| Crystal | Symmetry | Method | Total magnetic moment per atom [μB/atom] |
|---|---|---|---|
| S4Se2Sn2V | P3m1, no. 156 | PBEsol | 0.11 |
| Al2Mn | Fm-3m | PBEsol | 0.90 |